- hexagonal MnBa3N3 [P6_3/m, No. 176]: r²SCAN relative change in magnetic moment per unit volumetric strain, (dM/M)/(dV/V) 0.00, hydrostatic bulk modulus 36.4 GPa
- RhPd4Pt15 [P4/mmm]: r²SCAN V/N 15.1 Å3/atom
- orthorhombic Y3CS2 [Immm, No. 71]: r²SCAN ⟨V_Bader⟩(Y) 14.7 Å³, ⟨V_Bader⟩(C) 22.0 Å³, ⟨V_Bader⟩(S) 26.2 Å³
- alpha-FeSO3·3H2O: HSE06 theoretical Eg (direct) 4.21 eV
- β-yttrium tetrahydroborate: r²SCAN rigidity modulus 18.6 GPa, elastic modulus (E) 46.6 GPa, Poisson's coefficient ν 0.25, volumetric mass density 1.33 g/cc, hydrostatic bulk modulus 31.7 GPa, elastic anisotropy index Aᵁ 1.8
- tetragonal Zn2YCa2 [P4/mbm, No. 127]: r²SCAN ε″ (interband, 0.5 eV) 63, ε″ (interband, 0.75 eV) 44, ε″ (interband, 1 eV) 36, ε″ (interband, 1.25 eV) 28, ε″ (interband, 1.5 eV) 25, ε″ (interband, 2 eV) 14
- tetragonal IrCoSc2 [P4/mmm, No. 123]: r²SCAN V/N 16.1 Å3/atom
- tetragonal Pt3CaGe [P4mm, No. 99]: r²SCAN bulk elastic modulus 138 GPa
- triclinic Ag2AsTeS4 [P1, No. 1]: r2SCAN+rVV10 rigidity modulus 8.5 GPa, elastic modulus (E) 23.3 GPa, Poisson's coefficient ν 0.36, volumetric mass density 4.58 g/cc, hydrostatic bulk modulus 26.8 GPa, elastic anisotropy index Aᵁ 3.2
- monoclinic C6H8Cl2CuN2 [C2/m, No. 12]: r2SCAN+rVV10 me* 27.00 m_e
- Ta2Ga [I4/mcm]: r²SCAN ⟨V_Bader⟩(Ta) 17.0 Å³, ⟨V_Bader⟩(Ga) 16.2 Å³
- orthorhombic Zn9Ag2Sr3 [Immm, No. 71]: r²SCAN ε′(633 nm) -14, imaginary part of the relative permittivity at 633 nm 14